Simulation summary

At the rev-vdW-DF2 level, the step in which adsorbed HCOOH and adsorbed F react to give adsorbed HCOO and adsorbed HF on Ir(100) (remark: this method missed its lab check; a lower minimum lies just before the saddle; the top lies below the separated reactants or products) shows a barrier height from the separately adsorbed reactants of -0.09 eV. According to rev-vdW-DF2, the reaction MoCp2Cl2* + Zn* → MoCp2Cl* + ZnCl* on Mo(110) precovered with 14.3 Zn per nm² (slab cell with a surface area of 1.75 nm²) (remark: this method missed its lab check on clean surfaces' barriers; the path may rise further; only an estimate, as no saddle converged) has a barrier height from the separately adsorbed reactants of 0.21 eV.